Computed values

## reaction H2O* → OH* + H* on Ir(111) precovered with 1.9 hfac per nm², 1.61 nm² cell, hfac: hexafluoroacetylacetonate
rev-vdW-DF2 results
remark: this method missed its lab check on clean surfaces' barriers; the layer rearranges into a higher form than its reference, and a lower one may exist; the clean surface's cell may differ in width
transition-state destabilization relative to the clean surface, both energies referenced to the gas (positive = less stable): -0.08 eV

## reaction AlH3(N(CH3)3)* → AlH3* + N(CH3)3* on Al-terminated RuAl(100) precovered with 2.5 acac per nm², 1.61 nm² cell, acac: acetylacetonate
r2SCAN+rVV10//rev-vdW-DF2 results
remark: the same calculation in rev-vdW-DF2 missed its lab check on clean surfaces' barriers; the barrier may be too high, as the path starts above the reactants' lowest state; the clean surface's cell may differ in width
transition-state destabilization relative to the clean surface, both energies referenced to the gas (positive = less stable): 0.29 eV

## reaction Rh(acac)(cod)* → Rh(CH3C(O)CHC(CH2)O)(cod)* + H* on Rh(211) precovered with 11.2 B per nm², 1.78 nm² cell, acac: acetylacetonate, cod: 1,5-cyclooctadiene
r2SCAN+rVV10//rev-vdW-DF2 results
remark: the same calculation in rev-vdW-DF2 missed its lab check on clean surfaces' barriers; the surface itself rearranges; the clean surface was searched harder than the layer; the slab's lower magnetic state isn't used; it binds differently on the clean surface
transition-state destabilization relative to the clean surface, both energies referenced to the gas (positive = less stable): 0.84 eV

## reaction SiH2I2* → SiH2I* + I* on Ni-terminated δ-Ni2Si(100) (b < a < c) with 22.9 Ni per nm² preadsorbed, surface cell area 1.05 nm²
RPBE//rev-vdW-DF2 results
remark: the saddle is mainly another motion than the bond's breaking; it binds differently on the clean surface; further bonds break past the saddle
transition-state destabilization relative to the clean surface, both energies referenced to the gas (positive = less stable): 0.93 eV

## the reaction Al(CH3)2Cl* → Al(CH3)Cl* + CH3* on Al-terminated γ-TiAl(110) precovered with 8.8 CH3 per nm², 1.37 nm² cell
RPBE//rev-vdW-DF2 results
remark: the layer has a lower arrangement that the search missed; the barrier may be too high, as the path starts above the reactants' lowest state; the saddle has no imaginary mode on a rigid slab; the surface itself rearranges; counts from the reactant's rearranged layer; the top may be too high, as its layer is in a higher form than the reactant's; the search may have missed a lower arrangement of the layer; may include a further rebuilding of the surface; the layer is metastable; DFT didn't follow the whole path; it binds differently on the clean surface
transition-state destabilization relative to the clean surface, both energies referenced to the gas (positive = less stable): 2.43 eV

## reaction H2O* → OH* + H* on Ru(0001) precovered with 1.3 DMBD per nm², 1.59 nm² cell, dmbd: 2,3-dimethylbutadiene
RPBE//rev-vdW-DF2 results
remark: the clean surface's cell may differ in width
transition-state destabilization relative to the clean surface, both energies referenced to the gas (positive = less stable): -0.11 eV

## elementary step Mo((CH3)3CN)2(N(CH3)2)2(ads) → Mo(CH3C(CH2)(CH3)N)((CH3)3CN)(N(CH3)2)2(ads) + H(ads) on NH-precovered Mo(321) (9.0 NH nm⁻²), surface cell area 1.67 nm²
rev-vdW-DF2 results
remark: this method missed its lab check on clean surfaces' barriers; the barrier may be far too high, as the path may not begin at the reactant's lowest pose; the search may have missed a lower arrangement of the layer; the clean surface was searched harder than the layer; it binds differently on the clean surface
transition-state destabilization relative to the clean surface, both energies referenced to the gas (positive = less stable): 4.23 eV

## reaction Co(iPr-amd)2* → Co(CH3CH(CH3)NC(CH2)NCH(CH3)CH3)(iPr-amd)* + H* on Si-terminated CoSi2(111) precovered with 16.1 Si per nm², 1.49 nm² cell, iPr-amd: N,N'-diisopropylacetamidinate
optB88-vdW//rev-vdW-DF2 results
remark: the same calculation in rev-vdW-DF2 missed its lab check on clean surfaces' barriers; the clean surface was searched harder than the layer; it binds differently on the clean surface
transition-state destabilization relative to the clean surface, both energies referenced to the gas (positive = less stable): 1.22 eV

## reaction Ni(dmap)2* → Ni(CH3N(CH3)CH2C(CH3)O)(dmap)* + H* on Ni/Si-terminated NiSi(111) precovered with 2.6 H per nm², 1.54 nm² cell, dmap: 1-dimethylamino-2-propoxide
RPBE//rev-vdW-DF2 results
remark: the layer rearranges into a higher form than its reference, and a lower one may exist; the clean surface was searched harder than the layer
transition-state destabilization relative to the clean surface, both energies referenced to the gas (positive = less stable): 0.79 eV

## elementary step Al(CH3)2Cl* → Al(CH3)2* + Cl* on the Al termination of Al3Ti(110) at 6.4 nm⁻² I precoverage, surface cell area 1.4 nm²
r2SCAN+rVV10//rev-vdW-DF2 results
remark: the same calculation in rev-vdW-DF2 missed its lab check on clean surfaces' barriers; the layer has a lower arrangement that the search missed; the saddle has no imaginary mode on a rigid slab; the surface itself rearranges; counts from the reactant's rearranged layer; the top may be too high, as its layer is in a higher form than the reactant's; it binds differently on the clean surface; the clean surface's value is doubtful
transition-state destabilization relative to the clean surface, both energies referenced to the gas (positive = less stable): 1.39 eV

## elementary step SiH4* → SiH3* + H* on the Si termination of Mo3Si(110) at 6.7 nm⁻² I precoverage, surface cell area 1.35 nm²
RPBE//rev-vdW-DF2 results
remark: the layer rearranges into a higher form than its reference, and a lower one may exist; it binds differently on the clean surface
transition-state destabilization relative to the clean surface, both energies referenced to the gas (positive = less stable): 2.25 eV

## elementary step Ta(CH3)3Cl2* → Ta(CH2)(CH3)2Cl2* + H* on the Si termination of TaSi2(10-12) at 6.5 nm⁻² I precoverage, surface cell area 1.53 nm²
r2SCAN+rVV10//rev-vdW-DF2 results
remark: the same calculation in rev-vdW-DF2 missed its lab check on clean surfaces' barriers; the surface itself rearranges; the layer rearranges into a higher form than its reference, and a lower one may exist; the search may have missed a lower arrangement of the layer; it binds differently on the clean surface
transition-state destabilization relative to the clean surface, both energies referenced to the gas (positive = less stable): 2.58 eV

## the reaction SiH3Cl* → SiH2Cl* + H* on Si-terminated tetragonal MoSi2(112) precovered with 3.6 (Cp) per nm², 1.65 nm² cell
r2SCAN+rVV10//rev-vdW-DF2 results
remark: the same calculation in rev-vdW-DF2 missed its lab check on clean surfaces' barriers; the layer rearranges into a higher form than its reference, and a lower one may exist; the search may have missed a lower arrangement of the layer; the clean surface's cell may differ in width; it binds differently on the clean surface
transition-state destabilization relative to the clean surface, both energies referenced to the gas (positive = less stable): 0.48 eV

## the reaction RhF3* → RhF2* + F* on Al/Rh-terminated RhAl(110) precovered with 3.0 Cl per nm², 1.01 nm² cell
r2SCAN+rVV10//rev-vdW-DF2 results
remark: the same calculation in rev-vdW-DF2 missed its lab check on clean surfaces' barriers; the saddle has no imaginary mode on a rigid slab; the saddle is mainly another motion than the bond's breaking; the clean surface's value is doubtful; further bonds break past the saddle
transition-state destabilization relative to the clean surface, both energies referenced to the gas (positive = less stable): -0.74 eV

## reaction H2* → 2 H* on Al/Ir-terminated IrAl(110) precovered with 8.8 CH3 per nm², surface cell area 1.02 nm²
optB88-vdW//rev-vdW-DF2 results
remark: the same calculation in rev-vdW-DF2 missed its lab check on clean surfaces' barriers; the barrier may be too low, as DFT didn't follow the whole path; the clean surface's value is doubtful; it binds differently on the clean surface
transition-state destabilization relative to the clean surface, both energies referenced to the gas (positive = less stable): 1.29 eV